Calculated properties

Task: estimate the transition-state theory on ωB97M-V//r2SCAN+rVV10 result for HfI4 adsorbed on a full inhibitor layer of (dimethylamino)trimethylsilane (bound by SiMe3(NMe2) + H* → SiC3H9* + C2H7N; 2.8 per nm²), less one molecule per cell, on amorphous SiO2 with 4.1 OH per nm² (1.45 nm² cell) (remark: not checked against measurements; one patch of a glass that a learned potential made; the slab has a lower form; with estimated vibrations).
Answer: Arrhenius desorption activation energy of the intact molecule at 250 °C 1.01 eV, common logarithm of k_des in s⁻¹ for the molecularly adsorbed species leaving intact at 150 °C 6.1, common logarithm of k_des in s⁻¹ for the molecularly adsorbed species leaving intact at 250 °C 8.5 and common logarithm of k_des in s⁻¹ for the molecularly adsorbed species leaving intact at 350 °C 10.0

Task: estimate the transition-state theory on r2SCAN+rVV10 result for HfCl4 adsorbed on a full inhibitor layer of hexafluoroacetylacetone (enol) (bound by Hhfac + NH2* → C5HO2F6* + NH3; 1.7 per nm²), less one molecule per cell, on amorphous Si3N4 with surface densities of 4.3 NH2 and 4.3 NH per nm² (in-plane cell area 1.16 nm²) (remark: not checked against measurements; one patch of a glass that a learned potential made; the slab has a lower form; with estimated vibrations).
Answer: Arrhenius desorption activation energy of the intact molecule at 250 °C 1.81 eV, log10 of the desorption prefactor of the molecularly adsorbed species in s⁻¹ at 250 °C 17.5, common logarithm of k_des in s⁻¹ for the molecularly adsorbed species leaving intact at 150 °C -4.1, common logarithm of k_des in s⁻¹ for the molecularly adsorbed species leaving intact at 250 °C 0.0 and common logarithm of k_des in s⁻¹ for the molecularly adsorbed species leaving intact at 350 °C 2.8

Q: What does transition-state theory on r2SCAN+rVV10 give for dichlorobis(cyclopentadienyl)hafnium adsorbed on bare W(110) slab (in-plane cell area 1.13 nm²) (remark: the adsorbed molecule has a nearly broken bond)?
A: The Arrhenius desorption activation energy of the intact molecule at 250 °C is 2.49 eV, the log10 of the desorption prefactor of the molecularly adsorbed species in s⁻¹ at 250 °C is 18.8, the common logarithm of k_des in s⁻¹ for the molecularly adsorbed species leaving intact at 150 °C is -10.9, the common logarithm of k_des in s⁻¹ for the molecularly adsorbed species leaving intact at 250 °C is -5.2, the common logarithm of k_des in s⁻¹ for the molecularly adsorbed species leaving intact at 350 °C is -1.4 and the common logarithm of k_des in s⁻¹ for the molecularly adsorbed species leaving intact at 450 °C is 1.4.

Q: What does transition-state theory on rev-vdW-DF2//r2SCAN+rVV10 give for HfCl4 adsorbed on a full inhibitor layer of bis(dimethylamino)dimethylsilane (bound by SiMe2(NMe2)2 → SiC6H17N2* + ½ H2; 1.9 per nm²) on bare Ru(0001) (1.57 nm² cell) (remark: not checked against measurements; with estimated vibrations)?
A: The Arrhenius desorption activation energy of the intact molecule at 250 °C is 0.57 eV, the common logarithm of k_des in s⁻¹ for the molecularly adsorbed species leaving intact at 150 °C is 10.8, the common logarithm of k_des in s⁻¹ for the molecularly adsorbed species leaving intact at 250 °C is 12.1 and the common logarithm of k_des in s⁻¹ for the molecularly adsorbed species leaving intact at 350 °C is 13.0.